Stillinger-Weber (force field) run on Cd₃HgTe₄ (R3m, #160), +1.5% uniaxial deformation along [1-100] finished: elastic strain energy = 1.195 meV/atom, σ_uniaxial (tensile > 0) = 0.760 GPa
DD-RSH-CAM run on GaAlNAs (Cc) finished: computed E_gap = 1.97 eV